{"compound": "(001) AlPdPt2 surface", "space_group": "Fmmm", "system": "outermost layer PtAl, subsurface PtPd", "method": "r2SCAN meta-GGA", "work function Φ [eV]": 4.97}
{"compound": "FePd3Pt4", "space_group": "I4/mmm", "system": "(114) surface, ending in FePd3Pt4 over FePd3Pt4", "method": "r2SCAN meta-GGA", "work function Φ [eV]": 5.29}